Simulation summary

MnMoN2 (space group P-6m2, hexagonal); HSEsol; largest on-site spin moment 3.644 μB
HfNbN2 (space group Cm, monoclinic); r2SCAN+rVV10; density of states N(E) averaged over approximately EF ± 0.4 eV 0.321 states/eV per atom
SrHfO3 (space group P4/mbm, tetragonal); PBE0@PBE; theoretical VBM–CBM gap 6.24 eV [observed: SrHfO3 (cubic perovskite, Pm-3m): band gap 6.1 eV]
Ge9Si2C5 (space group Pm, monoclinic), at p = 4 GPa; PBEsol+SOC; density of states N(E) averaged over approximately EF ± 0.4 eV 0.252 states/eV per atom
InGaSSe (space group R3m, rhombohedral); PBE+D3(BJ); theoretical minimum vertical band gap 0.530 eV
Pb4C3Ge (space group Amm2), -2% uniaxial strain along [001]; DFT-PBEsol; lattice parameter a 3.862 Å; lattice parameter b 8.013 Å; c 11.07 Å; volumetric mass density 9.084 g/cm³; mean NN distance 2.350 Å; minimum first-shell distance around Ge 2.591 Å
MgAl7 (space group R-3m, rhombohedral); DFT-r2SCAN; N(EF) 0.351 states/eV per atom
ordered Ga0.75Al0.25As (space group P3m1, trigonal); PET-OMAD-S (machine-learned potential); volume 22.8 Å^3/atom
GeWO5 (space group Pmma, orthorhombic), +0.5% uniaxial strain parallel to [100]; DFT-PBE (remark: doubtful); density of states N(E) averaged over approximately EF ± 0.4 eV 0.174 states/eV per atom
ordered CdS0.5Se0.5 (space group R-3m, rhombohedral); DFT-PBEsol; Hill shear modulus 33.94 GPa; E_Hill 88.83 GPa; elastic stiffness c11 119.8 GPa; elastic stiffness c12 54.96 GPa; elastic stiffness c13 57.13 GPa; elastic stiffness c33 117.6 GPa
Ba2ZrTiO6 (space group Fm-3m), +1.5% uniaxial strain along [110]; DFT-PBEsol (remark: doubtful); hole effective mass (harmonic mean over directions) 1.211 m_e
YSc4InN6 (space group Cm, monoclinic); r2SCAN+rVV10; average electron effective mass 0.32 m_e
Sr2ZrSnO6 (space group Amm2, orthorhombic); MACE-MPA-0+D3(BJ) (machine-learned potential); volume 14.1 Å^3/atom
W2Ga2BC (space group Amm2); PET-MAD-S 1.6 (machine-learned potential); formation energy 0.34 eV/atom
MnFe2Co3Ni6 (space group Pmm2); PET-OMat-S (machine-learned potential); Hill shear modulus 87.79 GPa; E_Hill 226.4 GPa; Voigt-Reuss-Hill Poisson ratio ν_VRH 0.289; longitudinal wave velocity of the polycrystalline aggregate 5.839 km/s; transverse acoustic velocity vT in polycrystalline form 3.178 km/s; θD from the mean sound velocity 473.5 K
zinc-blende MnN (space group F-43m, cubic), (110) plane strained biaxially by -2%; DFT-PBEsol; mean magnitude of the group velocity on the Fermi surface 1.416 10⁵ m/s; strain-induced change in total energy 4.125 meV atom⁻¹; average of the two in-plane principal stresses (tension taken as positive) -4.054 GPa
Li2SrSnS4 (space group I-42m, tetragonal), at p = 1 GPa; DFT-r2SCAN; hole effective mass (harmonic mean over directions) 0.842 m_e
SnO2 (space group P42/mnm, tetragonal), lattice parameters set to WO2 values; DFT-PBE; wavenumber of the lowest-lying optical phonon at the Brillouin zone centre (negative if imaginary) -84.04 cm^-1
Al5P2As2Sb (space group I-4m2, tetragonal); mBJ; hole effective mass (harmonic mean over directions) 0.438 m_e
InGa2AlAs4 (space group P-4m2), -3.6% uniaxial strain along [100]; DFT-PBEsol; volume 23.6 Å^3/atom
TiNbAl2 (space group Pmmm, orthorhombic); DFT-PBEsol; formation energy -0.36 eV/atom
AgAuSn2 (space group P-3m1), on the lattice of AgCuSn2; PW91; theoretical VBM–CBM gap 0.00 eV
Cd4SnSiO8 (space group I-4, tetragonal); LDA+U; theoretical VBM–CBM gap 0.91 eV
ZrTi3O8 (space group C222), -1.5% uniaxial strain along [001]; PET-OMat-S (machine-learned potential); volume 12.4 Å^3/atom
InB3Sb4 (space group R3m, rhombohedral); PET-OMat-S (machine-learned potential); volume 22.2 Å^3/atom
CaZnO2 (space group P3m1); GW (G0W0 from PBE); theoretical VBM–CBM gap 2.84 eV
Bi2Te2Se, atomically thin sheet, lattice parameters set to Bi2Te2S values; HSE06@PBE (remark: doubtful); electron affinity χ 4.07 eV
Pd4Au3Ag2In3 (space group P-3m1, trigonal), at p = 9 GPa; DFT-PBEsol; theoretical VBM–CBM gap 0.00 eV
ordered InP0.5As0.5 (space group R-3m, rhombohedral); GFN1-xTB (tight binding) (remark: without LO-TO splitting); highest optical phonon frequency at Γ 284 cm^-1
KAu3S2 (space group C2/m, monoclinic), +2.25% uniaxial strain parallel to [001]; DFT-r2SCAN; average electron effective mass 0.38 m_e
MoGeO4 (space group I-4m2, tetragonal); PET-OMAD-S (machine-learned potential); compression modulus 158 GPa
Sc3GaO6 (space group R3, rhombohedral), at p = 5 GPa; DFT-PBEsol; average electron effective mass 0.78 m_e